First-principles data

PBE0-D3(BJ) gives the gas-phase reaction CoCp(CO)(N2) → CoCp(CO) + N2 (remark: this method missed its lab check; a ground state's spin is unsure) a bond dissociation energy at 298 K (as an enthalpy) of 26.5 kJ/mol and a reaction entropy at 298 K and 1 bar of 160 J/(mol K).

ωB97M-V//PBE0-D3(BJ) gives the gas-phase reaction Ir(thd)(cod) → Ir(cod) + thd (cod: 1,5-cyclooctadiene, thd: 2,2,6,6-tetramethyl-3,5-heptanedionato) (remark: not checked against measurements) a bond dissociation energy at 298 K (as an enthalpy) of 504.7 kJ/mol, a free energy change ΔG for the reaction at 298 K, 1 bar of 431 kJ/mol, a free energy change ΔG for the reaction at 500 K, 1 bar of 379 kJ/mol and a free energy change ΔG for the reaction at 700 K, 1 bar of 327 kJ/mol.